According to RPBE on rescaled rev-vdW-DF2 geometries, an adsorbed layer of atomic nitrogen on the Si/Ti-terminated TiSi(210) surface (axes b < c < a, 5.1 N atoms/nm²) (remark: the same calculation in rev-vdW-DF2 missed its lab check on pure metals) has an average N adsorption energy referenced to gaseous NH3 less 3/2 H2, negative if exothermic of 0.13 eV.